Co2CuAl2 (space group I4/mmm) by DFT (PBE) -> spin polarisation near the Fermi level -54.22 %, largest spin moment on one atom 1.225 μB, Drude plasma energy (mean over directions) 4.834 eV, Drude plasma energy (in the basal plane) 4.823 eV, Drude plasma energy (along c) 4.856 eV, resistivity times mean free path, ρλ (mean over directions) 11.04 10⁻¹⁶ Ω m²
VNiZn (space group Imm2), lattice fixed to that of VNiAg by DFT (PBE) -> density of states at the Fermi level 1.163 states/eV per atom, mean Fermi velocity 2.350 10⁵ m/s, spin polarisation near the Fermi level 19.79 %, largest spin moment on one atom 0.625 μB
BaRuO2S (space group P4/mmm) by DFT (PBEsol) (remark: doubtful) -> largest spin moment on one atom 1.113 μB
AgAl3 (space group P4/mmm), -3% (001) biaxial strain by EAM (force field) -> energy relative to the unstrained cell 10.38 meV/atom, mean in-plane stress, positive in tension -3.314 GPa
SnGeS2, sheet, +0.75% in-plane uniaxial strain perpendicular to the shortest lattice vector by HSE06@PBE -> ionization energy 5.1 eV
Li2TaSbO6 (space group P4/m) by DFT (PBE) (remark: doubtful) -> hole mass (harmonic mean over directions) 1.614 m_e
InGaTe2 (space group R3m) by PBE+D3(BJ) -> density 5.650 g/cm³, mean distance to the nearest neighbour 2.696 Å, lattice constant a 4.196 Å, lattice constant c 25.43 Å, mean distance from the Te site to its 3 nearest neighbours 2.774 Å
Ga3O4 (space group Fd-3m) by DFT (PBE) -> density 5.654 g/cm³, mean distance to the nearest neighbour 2.054 Å, lattice constant a 8.626 Å, mean distance from the Ga site to its first shell of neighbours 2.055 Å